Simulation summary

BeCu2Cl4 [I-42m] (at 4 GPa) was studied in MN12-L, where its theoretical smallest direct gap equals 2.377 eV. RbKS [F-43m] was studied in DD-RSH-CAM, where its theoretical smallest direct gap equals 4.782 eV. Within HSE06, K4H4TeS3 [P1] is found to have a theoretical smallest direct gap of 2.365 eV. LaSbO4 [Cmmm] was studied in Hartree-Fock, where its theoretical smallest direct gap equals 11.33 eV.